Simulation summary

Q: What does RPBE give for an unsaturated As bond with As, Ga and In back-bonds, one each, near the interface of Al₂O₃ on As-terminated In₀.₅Ga₀.₅As(001) (1.3 Å into the In0.5Ga0.5As from interface 1, the upper As-terminated (001) face of In0.5Ga0.5As against Al2O3, total charge 0, reaction: As-H + HF → As-F + H2) (remark: one path at one site in one model; an end point may not be fully relaxed; more than one step, with one saddle converged; not checked against measurements)?
A: The transition-state energy ETS referenced to the isolated neutral passivated dangling bond and HF(g) is 1.57 eV.